DFT results

Compound; Symmetry; System; Functional; Remark; Overall reaction energy per removed atom [eV]
fivefold site of GaF3(01-12); -; reaction Ga* + 3 F* + NMe3(g) → Ga vacancy + GaF3(NMe3)(g) at a top Ga atom (originally bonded to 5 F), 2.01 nm² cell; RPBE//r2SCAN+rVV10; not checked against measurements; 0.93
NiF2(110); -; reaction Ni* + 2 F* + NH3(g) → Ni vacancy + NiF2(NH3)(g) at a top Ni atom (originally bonded to 5 F), 1.20 nm² cell; HSE06-D3(BJ)//r2SCAN+rVV10; not checked against measurements; 3.89
fivefold site of FeF3(01-12); -; reaction Fe* + 3 F* + Hhfac(g) → Fe vacancy + FeF2(hfac)(g) + HF(g) at a top Fe atom (originally bonded to 5 F), 1.33 nm² cell; RPBE//r2SCAN+rVV10; r2SCAN+rVV10 missed its lab check on which materials etch; 2.02
ZnF2(110) facet; -; reaction Zn* + 2 F* + 2 CH3COOH(g) → Zn vacancy + Zn(CH3COO)2(g) + 2 HF(g) at a top Zn atom (originally bonded to 5 F), 1.65 nm² cell; HSE06-D3(BJ)//r2SCAN+rVV10; r2SCAN+rVV10 missed its lab check on which materials etch; 3.03
chlorinated (-111)-oriented slab of monoclinic HfO2 with 9.2 × 10¹⁴ chlorine atoms per cm²; -; reaction Hf* + 4 Cl* + 3 Htfac(g) → Hf vacancy + HfCl(tfac)3(g) + 3 HCl(g) (tfac = trifluoroacetylacetonate) at a top Hf atom (originally bonded to 4 O and 3 Cl), 1.31 nm² cell; ωB97M-V//r2SCAN+rVV10; "r2SCAN+rVV10 missed its lab check on which materials etch; includes the strain of a crowded layer; may include a rearrangement of the surface"; 0.50
bulk CdF2; Fm-3m; etch reaction CdF2(s) + pyridine(g) → CdF2(py)(g) (py = pyridine); r2SCAN+rVV10; -; 2.30
crystalline BaF2; Fm-3m; etch reaction BaF2(s) + PMe3(g) → BaF2(PMe3)(g); ωB97M-V//r2SCAN+rVV10; only r2SCAN+rVV10 has a lab check's verdict; 3.54
F-covered monoclinic ZrO2(-111), 18.0 F atoms/nm²; -; "reaction Zr* + 4 F* + CF3COOH(g) → Zr vacancy + ZrF3(CF3COO)(g) + HF(g) at a top Zr atom (originally bonded to 6 F; already out on the surface, 6.4 Å from its lattice site), in a rebuilt form of the surface, 1.33 nm² cell"; HSE06-D3(BJ)//r2SCAN+rVV10; "r2SCAN+rVV10 missed its lab check on which materials etch; the surface has many rebuilt forms, and lower ones may exist; the surface is metastable, as it has a lower form"; 2.74
β-ZrF4(100) with one added ZrF4 unit; -; reaction Zr* + 4 F* + 2 PEt3(g) → ZrF4(PEt3)2(g) at the added Zr atom (originally bonded to 6 F), 1.54 nm² cell; HSE06-D3(BJ)//r2SCAN+rVV10; not checked against measurements; -0.20
crystalline SnF4; I4/mmm; etch reaction SnF4(s) + 2 Htfac(g) → SnF2(tfac)2(g) + 2 HF(g) (tfac = trifluoroacetylacetonate); r2SCAN+rVV10; -; 1.22
(11-20)-oriented α-AlF3; -; reaction Al* + 3 F* + 3 SiBr4(g) → Al vacancy + AlBr3(g) + 3 SiFBr3(g) at a top Al atom (originally bonded to 5 F), 1.39 nm² cell; HSE06-D3(BJ)//r2SCAN+rVV10; r2SCAN+rVV10 missed its lab check on which materials etch; 3.08
crystalline LiF; Fm-3m; etch reaction LiF(s) + DME(g) → LiF(DME)(g) (DME = 1,2-dimethoxyethane); RPBE//r2SCAN+rVV10; only r2SCAN+rVV10 has a lab check's verdict; 1.48